O vacancy whose neighbors include 2 N in place of 2 O, near the interface of a-HfO2 on a-In3GaZn2O8, distance from interface 1 into the amorphous HfO2: 0.1 Å by HISS (remark: one site in one model; a metastable level in HSE06; the defect moves or rebonds away from this site; includes a wider rearrangement of the stack; the same calculation in HSE06 missed its lab check) → transition level above valence band of amorphous In3GaZn2O8 (+1/0) 1.12 eV
interstitial hydrogen near the interface between amorphous Al2O3 and the underlying amorphous In3GaZn2O8, 5.3 Å from interface 1 in a-In3GaZn2O8, bonded to 1 O for q = +1 and to 1 In + 1 Zn for q = -1 by HISS (remark: one site in one model; one charge is only metastable; the same calculation in HSE06 missed its lab check) → transition level above valence band of amorphous In3GaZn2O8 (+1/-1) 4.10 eV